{"formula": "hydroxylated monoclinic ZrO2(-111) with 4.5 bridging OH nm⁻²", "case": "reaction O-H* + MoCl5 → O-MoCl4* + HCl at a full inhibitor layer of acetic acid (bound by AcOH + OH* → C2H3O2* + H2O; 4.5 per nm²), less one molecule per cell,, A = 1.33 nm² per cell", "xc": "optB88-vdW//r2SCAN+rVV10", "remark": "not checked against measurements", "reaction energy to the adsorbed products, relative to the separated reactants [eV]": -1.43, "reaction energy from the separated reactants to the separated products [eV]": -1.13}
{"formula": "elementary step IrF5* + * → IrF4* + F* on Ir(211)", "xc": "optB88-vdW//rev-vdW-DF2", "remark": "this method puts whole depositions too far uphill", "reaction energy relative to isolated adsorbed species, without coadsorbate interactions [eV]": -0.77}
{"formula": "a-Si3N4 surface model with 4.3 NH2 sites and 4.3 NH sites per nm²", "case": "etch step (*N)3SiF + HF(g) + NH3(g) → (*N)2SiF2 + *NH + NH3(g) (HF breaking the Si-N back bond, with NH3 as the proton's relay), Si site, starting coordination 1 F (1.61 Å) + 3 N (1.74, 1.74, 1.75 Å), rupture of the 1.74 Å bond, lateral cell area 1.16 nm²", "xc": "RPBE//r2SCAN+rVV10", "remark": "not checked against measurements; its edge-sharing tetrahedra may be unusually reactive; one patch of a glass that a learned potential made; one site of one small amorphous model; the surface is metastable, as it has a lower form", "reaction energy from separated reactants to separated products [eV]": -0.60, "adsorbed product complex energy with respect to the isolated reactants [eV]": -0.56, "E_des of the gaseous product [eV]": -0.04}
{"formula": "elementary step CH3I* → CH3* + I* at the Ni/Si-terminated (111) surface of NiSi", "xc": "RPBE//rev-vdW-DF2", "remark": "not checked against measurements", "reaction energy relative to isolated adsorbed species, without coadsorbate interactions [eV]": -2.12}
{"formula": "scission of surface-bound SiCl2CH3 into surface-bound CH3 and SiCl2 on Ru(0001)", "xc": "RPBE//rev-vdW-DF2", "remark": "not checked against measurements", "reaction energy relative to isolated adsorbed species, without coadsorbate interactions [eV]": 0.03}
{"formula": "native oxide of molybdenum, modeled as amorphous MoO3 with 4.1 OH per nm²", "case": "reaction O-H* + Ru(dmbd)(CO)3 → O-Ru(CO)3(dmbd·H)* (Ru(dmbd)(CO)3 = tricarbonyl(2,3-dimethylbutadiene)ruthenium), A = 1.46 nm² per cell", "xc": "rev-vdW-DF2//r2SCAN+rVV10", "remark": "not checked against measurements; a structure isn't fully relaxed; one patch of a glass that a learned potential made", "energy of the adsorbed products relative to the separated reactants, with surface annealing [eV]": -0.96}
{"formula": "MoF2* → MoF* + F* on the Mo/N-terminated β-Mo2N(001) surface", "xc": "r2SCAN+rVV10//rev-vdW-DF2", "remark": "this method puts whole depositions too far uphill", "reaction energy relative to isolated adsorbed species, without coadsorbate interactions [eV]": 0.34}
{"formula": "reaction cyclo[CH(SiH)CHCHCHCH]* → (Cp)* + SiH* on Si-terminated ZrSi2(021) (axes c < a < b)", "xc": "rev-vdW-DF2", "remark": "not checked against measurements", "reaction energy relative to isolated adsorbed species, without coadsorbate interactions [eV]": -0.43}
{"formula": "Si(111), with one H on each top Si atom", "case": "etch step (*Si)SiCl3 + HCl(g) → *SiH + SiCl4(g) (HCl breaking the last Si-Si back bond; once the site has reacted with 2 HCl), 1.15 nm² cell", "xc": "HSE06-D3(BJ)//r2SCAN+rVV10", "remark": "not checked against measurements; other bonds change too", "final-state energy before desorption, relative to the separated reactants [eV]": -0.72}
{"formula": "amorphous SiO2 with 4.1 OH per nm²", "case": "reaction C2H3O2* + NH3 → AcOH + NH2* at a full inhibitor layer of acetic acid (bound by AcOH + OH* → C2H3O2* + H2O; 3.4 per nm²), 1.45 nm² cell", "xc": "r2SCAN+rVV10", "remark": "this method missed its lab check on layers' densities and losses; one patch of a glass that a learned potential made; the slab has a lower form", "reaction energy to the adsorbed products, relative to the separated reactants [eV]": -0.11, "reaction energy from the separated reactants to the separated products [eV]": 0.49, "energy of desorption of the volatile product [eV]": 0.61}
{"formula": "MoCl5* → MoCl4* + Cl* on Mo(110) with 5.3 × 10¹⁴ Cl atoms/cm² present beforehand", "case": "in-plane cell area 1.12 nm²", "xc": "optB88-vdW//rev-vdW-DF2", "remark": "this method puts whole depositions too far uphill; the layer rearranges into a higher form than its reference, and a lower one may exist; it may split as it lands", "reaction energy relative to isolated adsorbed species, without coadsorbate interactions [eV]": -1.12}
{"formula": "elementary step CHCHC* + * → CCHC* + H* on Rh(111)", "xc": "RPBE//rev-vdW-DF2", "remark": "not checked against measurements", "reaction energy relative to isolated adsorbed species, without coadsorbate interactions [eV]": 0.29}
{"formula": "splitting of chemisorbed MoF3 into adsorbed MoF2 and a fluorine adatom on Si-terminated Mo3Si(110)", "xc": "optB88-vdW//rev-vdW-DF2", "remark": "this method puts whole depositions too far uphill", "reaction energy relative to isolated adsorbed species, without coadsorbate interactions [eV]": -0.08}
{"formula": "bare Cu(111)", "case": "reaction Hf(NMe2)4 → Hf(NMe2)3* + NMe2* (Hf(NMe2)4 = tetrakis(dimethylamido)hafnium) at a full inhibitor layer of pyrrole (bound by pyrrole → C4H4N* + ½ H2; 4.0 per nm²), less one molecule per cell,, 1.48 nm² cell", "xc": "r2SCAN+rVV10", "remark": "not checked against measurements; the inhibitors move aside, over an unknown barrier", "reaction energy to the adsorbed products, relative to the separated reactants [eV]": -1.40}
{"formula": "CH2NC* → CH2* + CN* on the N-terminated ε-TaN(10-11) surface", "xc": "optB88-vdW//rev-vdW-DF2", "remark": "not checked against measurements", "reaction energy relative to isolated adsorbed species, without coadsorbate interactions [eV]": -0.86}
{"formula": "the reaction Al(CH3CH(CH2)CH3)3Br* → Al(CH3CH(CH2)CH3)3* + Br* on Al-terminated Al3Ti(110)", "xc": "r2SCAN+rVV10//rev-vdW-DF2", "remark": "this method puts whole depositions too far uphill", "reaction energy relative to isolated adsorbed species, without coadsorbate interactions [eV]": -0.05}
{"formula": "splitting of chemisorbed SiClCH3 into adsorbed SiCH3 and a chlorine adatom on Si-terminated TaSi2(10-12)", "xc": "rev-vdW-DF2", "remark": "not checked against measurements", "reaction energy relative to isolated adsorbed species, without coadsorbate interactions [eV]": -0.70}
{"formula": "the reaction Si2H6* → SiH3SiH2* + H* on Si-terminated tetragonal MoSi2(112)", "xc": "rev-vdW-DF2", "remark": "not checked against measurements", "reaction energy relative to isolated adsorbed species, without coadsorbate interactions [eV]": -1.16}
{"formula": "hydrogen-passivated (2×1) reconstruction of the silicon (001) surface, outside the reaction site", "case": "reaction SiH2CH3* + H* → SiH2* + CH4(g) (elimination from an adsorbed fragment; the group's CH3 leaves with the other site's H) at neighbouring atoms of two dimers in one row (Ge-SiH2CH3 and Ge-H), A = 2.36 nm² per surface cell", "xc": "ωB97M-V//r2SCAN+rVV10 with a CCSD(T) cluster correction", "remark": "not checked against measurements; the path's product lies well above the lowest", "reaction energy with products at infinite separation [eV]": 2.33, "pre-desorption reaction energy (to adsorbed products) [eV]": 2.16, "energy required to desorb the gaseous product [eV]": 0.17}
{"formula": "W(110) with a terrace F density of 0.9 per nm²", "case": "etch step *WO + *F → WOF(g) (the W is an adatom, and takes F from the terrace), surface area of 1.13 nm² per cell", "xc": "rev-vdW-DF2//r2SCAN+rVV10", "remark": "not checked against measurements", "energy change of the surface reaction up to the adsorbed products, without desorption [eV]": -1.03}
{"formula": "the reaction Al(dmap)I* → AlI* + dmap* on Al-terminated θ-CuAl2(001)", "case": "dmap: 1-dimethylamino-2-propoxide", "xc": "r2SCAN+rVV10//rev-vdW-DF2", "remark": "this method puts whole depositions too far uphill", "reaction energy relative to isolated adsorbed species, without coadsorbate interactions [eV]": 0.24}
{"formula": "hydroxylated m-HfO2(-111), OH_t = 2.3 nm⁻² and OH_br = 2.3 nm⁻² (t = terminal, br = bridging)", "case": "reaction O-H* + HfCp2Cl2 → O-Hf(C5H5)2Cl* + HCl (first ligand exchange), A = 1.31 nm² per surface cell", "xc": "RPBE//r2SCAN+rVV10", "remark": "not checked against measurements; the reference surface relaxed to a lower form; the surface rearranged as it relaxed", "reaction energy from separated reactants to separated products [eV]": 0.56, "reaction energy at the most stable site found, from separated reactants to separated products [eV]": 0.55}
{"formula": "CoH* + H* → Co* + H2* step on the Si-terminated (111) facet of CoSi2", "xc": "RPBE//rev-vdW-DF2", "remark": "this method puts whole depositions too far uphill", "reaction energy relative to isolated adsorbed species, without coadsorbate interactions [eV]": 0.35}
{"formula": "hydrogenated amorphous SiCN with 39 atomic percent hydrogen (simulated as Si36N22C28H54)", "case": "reaction Si-N + CH3OH → Si-OCH3 + H-N of one molecule with one Si-N bond, reaction at one typical 1.76 Å bond, where the attacked Si has 4 N ligands and the departing N binds 1 H and 2 Si at 112° and 113° to that bond", "xc": "rev-vdW-DF2 on r2SCAN+rVV10 geometries", "remark": "the same calculation in r2SCAN+rVV10 missed its lab check on reaction energies; the glass is a bond-switching model; other bonds change too", "reaction energy ΔE referenced to the isolated molecule and the bare glass, negative if favorable [eV]": 1.22}